Simulation summary

According to PBE0-D3(BJ) on r2SCAN+rVV10 geometries, the reaction W-O + H2 → W-H + H-O of one molecule with one W-O bond in WO₃ in non-crystalline form (lowest identified by screening such bonds) (remark: barely checked against measurements; a learned potential made the glass; its cells are open ones, with large voids; probably about 0.2 eV too low, to judge by coupled cluster on molecules; the search is unsure in glasses with a metal; reducing the cations instead may be far more favourable; may be too high, as the bonds picked for it gave no value; the attacked bond doesn't fully break) has an E_TS (vs. free gas + empty glass) of 1.28 eV.
At the PBE0-D3(BJ) on r2SCAN+rVV10 geometries level, the reaction Al-O + CH3OH → Al-OCH3 + H-O of one molecule with one Al-O bond in LaAlO₃ in non-crystalline form (avg. over 2 typical bond sites) (remark: barely checked against measurements; a learned potential made the glass; probably about 0.2 eV too low, to judge by coupled cluster on molecules; the search is unsure in glasses with a metal; many such bonds gave no path; the molecule may have easier ways to react; at some sites the attacked bond doesn't fully break; at some sites a higher saddle may lie on the way) shows an E_TS (vs. free gas + empty glass) of 2.75 eV.
According to HSE06-D3(BJ)//r2SCAN+rVV10, the etch step Cl(g) → Cl (on the site's own Si), with the surface's Ge-Si parted (the first reaction of Cl• near the Si-Si back bond of (*Ge)(*Si)SiCl2; once the site has reacted with 1 Cl2) on Si₀.₅Ge₀.₅(100)-(2×1), with one Cl on each dimer atom (1.22 nm^2 surface supercell) (remark: this method missed its lab check on barriers; another bond may react more easily; includes the strain of a crowded layer; one random arrangement of the alloy; semilocal DFT tends to lower or remove radicals' barriers; the etchant has already bound at the start; the saddle may be that of another motion; without the halogen atom's spin-orbit coupling) has a transition state energy with respect to the separated reactants of -0.82 eV.
At the r2SCAN on r2SCAN+rVV10 geometries level, the reaction Si-O + NH3 → Si-NH2 + H-O of one molecule with one Si-O bond in amorphous ZrSiO4 (at one 1.64 Å bond picked as typical, with the attacked Si bonded to 4 O, and the leaving O to 2 Si at an angle of 120° to the bond) (remark: barely checked against measurements; a learned potential made the glass; other bonds change too; probably about 0.2 eV too low, to judge by coupled cluster on molecules; the search is unsure in glasses with a metal; the highest of 2 saddles) shows an E_TS (vs. free gas + empty glass) of 2.30 eV.
According to rev-vdW-DF2 on r2SCAN+rVV10 geometries, the reaction As-As + HF → As-F + H-As of one molecule with one As-As bond in As₂Se₃ in non-crystalline form (representative 2.51 Å As–As bond, attacked As with 2 Se + 1 As neighbours, leaving As with 2 Se + 1 As at 94° and 101° to the bond) (remark: barely checked against measurements; a learned potential made the glass; probably about 0.2 eV too low, to judge by coupled cluster on molecules; the highest of 3 saddles; a higher saddle may lie on the way) has an E_TS (vs. free gas + empty glass) of 1.37 eV and an E_TS − E(lowest state of the molecule beside the bond) of 1.59 eV.
According to PBE0-D3(BJ) on r2SCAN+rVV10 geometries, the reaction B-O + H2S → B-SH + H-O of one molecule with one B-O bond in Si₂₈B₆P₄O₇₅ model of BPSG with three B and two P for every 14 Si (avg. over 3 typical bond sites) (remark: barely checked against measurements; the glass is a bond-switching model; probably about 0.2 eV too low, to judge by coupled cluster on molecules; at some sites the attacked bond doesn't fully break) has an E_TS (vs. free gas + empty glass) of 1.86 eV and an E_TS − E(lowest state of the molecule beside the bond) of 1.94 eV.
According to HSE06-D3(BJ)//r2SCAN+rVV10, the ligand transfer F* + SiHCl(CH3)2 → Cl* + SiHF(CH3)2, which hands Cl to a top Y atom (originally bonded to 3 O and 3 F) on fluorinated bixbyite Y2O3(111), with 3.1 F per nm² (1.94 nm² cell) (remark: r2SCAN+rVV10 missed its lab check on barriers) has a transition state energy with respect to the separated reactants of 0.23 eV and an activation energy of the reverse reaction, measured from the adsorbed products of 1.56 eV.
According to PBE0-D3(BJ) on r2SCAN+rVV10 geometries, the reaction Mg-O + HF → Mg-F + H-O of one molecule with one Mg-O bond in amorphous MgAl2O4 (lowest found in a search over such bonds) (remark: barely checked against measurements; a learned potential made the glass; probably about 0.2 eV too low, to judge by coupled cluster on molecules; the search is unsure in glasses with a metal; the molecule may have easier ways to react; the attacked bond doesn't fully break) has an E_TS (vs. free gas + empty glass) of -0.36 eV.
According to r2SCAN on r2SCAN+rVV10 geometries, the reaction Zr-O + HBr → Zr-Br + H-O of one molecule with one Zr-O bond in amorphous ZrO2 (at one 2.18 Å bond picked as typical, with the attacked Zr bonded to 7 O, and the leaving O to 3 Zr at angles of 102° and 103° to the bond) (remark: barely checked against measurements; a learned potential made the glass; other bonds change too; probably about 0.2 eV too low, to judge by coupled cluster on molecules; the search is unsure in glasses with a metal; the attacked bond doesn't fully break) has an E_TS (vs. free gas + empty glass) of 4.69 eV and an E_TS − E(lowest state of the molecule beside the bond) of 0.15 eV.
According to HSE06-D3(BJ)//r2SCAN+rVV10, the ligand transfer O* + MoF6 → O-MoF5* + F*, which hands F to a top Al atom (originally bonded to 3 O) on clean amorphous Al₂O₃ surface (1.11 nm^2 surface supercell) (remark: not checked against measurements; a higher saddle may lie on the way; one patch of a glass that a learned potential made) has a transition state energy with respect to the separated reactants of -2.39 eV and a backward reaction barrier of 0.19 eV.
According to r2SCAN on r2SCAN+rVV10 geometries, the reaction Nb-O + NH3 → Nb-NH2 + H-O of one molecule with one Nb-O bond in Nb₂O₅ in non-crystalline form (attack on the Nb of an NbO5 unit at one 1.84 Å bond chosen for a low saddle point, leaving O shared by 2 Nb with a bridging angle of 132°) (remark: barely checked against measurements; a learned potential made the glass; other bonds change too; probably about 0.2 eV too low, to judge by coupled cluster on molecules; the search is unsure in glasses with a metal) has an E_TS (vs. free gas + empty glass) of 0.07 eV and an E_TS − E(lowest state of the molecule beside the bond) of 1.20 eV.
At the r2SCAN+rVV10 level, the reaction Ge-Ge + CH3OH → Ge-OCH3 + H-Ge of one molecule with one Ge-Ge bond in amorphous GeSe (at one 2.6 Å bond picked as typical, with the attacked Ge bonded to 3 Se and 1 Ge, and the leaving Ge to 2 Se and 1 Ge at angles of 94° and 103° to the bond) (remark: barely checked against measurements; a learned potential made the glass; probably about 0.2 eV too low, to judge by coupled cluster on molecules; the attacked bond doesn't fully break) shows an E_TS (vs. free gas + empty glass) of 2.12 eV and an E_TS − E(lowest state of the molecule beside the bond) of 1.98 eV.